Simulation summary

crystal  case  theory  remark  ⁶⁷Zn quadrupole coupling C_Q (eQV_zz/h) [MHz]
low-density a-InGaZnO₄ (ρ = 4.75 g/cm³)  Zn atom (bonded to 4 O at 1.87 to 2.18 Å), defect-free, melt-quenched sample 2  HSE06 on r2SCAN geometries  such values missed their lab check; a learned potential made the glass  32.0